Within r²SCAN+rVV10, CsRbNa2S2 (space group P4mm) is found to have a shortest Na–S bond length of 2.80 angstrom, a shortest Cs–S bond length of 3.43 angstrom and a shortest Rb–S bond length of 3.49 angstrom.

Ca4Ag3F12 (space group Im-3) was studied in r2SCAN, where its EFG tensor eigenvalue Vzz for Ag equals 6.19 ×10²¹ V/m², its (Vxx − Vyy)/Vzz at the Ag site equals 0.29, its EFG tensor eigenvalue Vzz for Ca equals 1.57 ×10²¹ V/m², its (Vxx − Vyy)/Vzz at the Ca site equals 0.00, its absolute value of the nuclear quadrupole coupling constant of calcium equals 1.55 MHz and its position of the highest-frequency peak in the calcium NQR spectrum equals 0.332 MHz.

MgIrIn4 (space group I4/mcm, tetragonal) was studied in r2SCAN, where its formation energy per atom equals -0.25 eV per atom.

SrY4Al5 (space group P4/mmm, tetragonal) was studied in r2SCAN, where its shortest Y–Al bond length equals 3.10 angstrom and its shortest Sr–Al bond length equals 3.39 angstrom.